{"formula": "tetragonal Zr3Pb2CaO9", "sg": "P4mm", "case": "-0.5% (001) biaxial strain", "xc": "PET-MAD-S 1.6 (machine-learned potential)", "elastic strain energy [meV per atom]": 0.503, "mean in-plane stress (negative in compression) [GPa]": -1.106}